First-principles data

| compound | space group | theory | bulk modulus [GPa] |
|---|---|---|---|
| SmCrO4 | I4_122, tetragonal | r²SCAN+U | 133 |